Calculated properties

Crystal; Space group; System; Method; Remark; Result
titanium orthosilicate; No. 5; +2% biaxial strain in the (010) plane; optB88-vdW; doubtful; harmonic mean of the directional hole effective masses 2.027 m₀
TaVNb2O10; No. 8; at 10 GPa; PBEsol; -; harmonic mean of the directional hole effective masses 1.752 m₀
BaSrHfSnO6; No. 216; -; revPBE; doubtful; harmonic mean of the directional hole effective masses 1.255 m₀
TiVO4; No. 11; -4.5% biaxial strain in the (100) plane, other dimensions held; PBE; doubtful; harmonic mean of the directional hole effective masses 4.972 m₀
MgZn2O3; No. 146; at 5 GPa; PBEsol; -; harmonic mean of the directional hole effective masses 0.715 m₀
ordered GeS0.25Se0.75; No. 6; at 3 GPa; rev-vdW-DF2; doubtful; harmonic mean of the directional hole effective masses 0.357 m₀
cubic CsSnBr3; Pm-3m; -2% uniaxial strain along [110]; GLLB-SC; -; harmonic mean of the directional hole effective masses 0.103 m₀
Mg2CdZn3O6; No. 8; +1% biaxial strain in the (001) plane, other dimensions held; PBE; doubtful: the differences between the cells may be largely numerical noise or rounding; harmonic mean of the directional hole effective masses 0.704 m₀
AgAlSeS; No. 24; -; PBEsol+D3; -; harmonic mean of the directional hole effective masses 0.985 m₀
CSi2O6; C2; -; PBEsol; -; "harmonic mean of the directional hole effective masses 2.722 m₀; Voigt–Reuss–Hill shear modulus 63.36 GPa; Young's modulus (Voigt–Reuss–Hill average) 151.1 GPa"
MnI2; C2/m; +3.6% uniaxial strain along [010]; mBJ; doubtful; harmonic mean of the directional hole effective masses 1.178 m₀
rock-salt strontium selenide; No. 225; -; revPBE; -; harmonic mean of the directional hole effective masses 0.432 m₀
HfZr2SiO8; No. 115; -; PBE; -; harmonic mean of the directional hole effective masses 1.502 m₀
HfSiC2; No. 156; -; RPBE; -; harmonic mean of the directional hole effective masses 0.906 m₀
Y3Al4N7; No. 12; -; r2SCAN; -; harmonic mean of the directional hole effective masses 0.618 m₀
ordered Ge1.5Si1.5N4; No. 44; +2.25% uniaxial strain along [100], other dimensions held; PBE; doubtful; "harmonic mean of the directional hole effective masses 0.774 m₀; total energy per atom referenced to zero strain 7.893 meV/atom"